| crystal | system | theory | remark | result |
|---|---|---|---|---|
| 6L WS2 with AbA/CaC/BcB/CaC/AbA/BcB stacking | stacking written from the bottom layer up, anion sites capitalized | optB86b-vdW | not checked against measurements | mean electrostatic potential at layer 2's atoms minus layer 1's (from the bottom) 64.4 mV; mean electrostatic potential at layer 3's atoms minus layer 2's (from the bottom) 57.4 mV; mean electrostatic potential at layer 4's atoms minus layer 3's (from the bottom) -57.4 mV; mean electrostatic potential at layer 5's atoms minus layer 4's (from the bottom) -57.9 mV; mean electrostatic potential at layer 6's atoms minus layer 5's (from the bottom) -64.4 mV |
| 6-layer stack of BN in Ab Ca Ab Bc Ca Ab stacking | stacking written from the bottom layer up, anion sites capitalized | optB86b-vdW | not checked against measurements | mean electrostatic potential at layer 2's atoms minus layer 1's (from the bottom) -112.5 mV; mean electrostatic potential at layer 3's atoms minus layer 2's (from the bottom) 141.7 mV; mean electrostatic potential at layer 4's atoms minus layer 3's (from the bottom) 146.3 mV; mean electrostatic potential at layer 5's atoms minus layer 4's (from the bottom) 144.9 mV; mean electrostatic potential at layer 6's atoms minus layer 5's (from the bottom) 117.9 mV |
| 4-layer GaS stack in AbbA BccB CaaC AccA stacking order | stacking written from the bottom layer up, anion sites capitalized | HSE06 on r2SCAN+rVV10 geometries | not checked against measurements | mean electrostatic potential at layer 2's atoms minus layer 1's (from the bottom) 0.0 mV; mean electrostatic potential at layer 3's atoms minus layer 2's (from the bottom) -6.7 mV; mean electrostatic potential at layer 4's atoms minus layer 3's (from the bottom) -7.0 mV |
| MoS2 multilayer of 6 layers in the AbA BcB AbA CaC BcB CaC stacking order | stacking written from the bottom layer up, anion sites capitalized | rev-vdW-DF2 | not checked against measurements | mean electrostatic potential at layer 2's atoms minus layer 1's (from the bottom) -51.4 mV; mean electrostatic potential at layer 3's atoms minus layer 2's (from the bottom) 61.8 mV; mean electrostatic potential at layer 4's atoms minus layer 3's (from the bottom) 63.4 mV; mean electrostatic potential at layer 5's atoms minus layer 4's (from the bottom) 62.1 mV; mean electrostatic potential at layer 6's atoms minus layer 5's (from the bottom) -70.5 mV |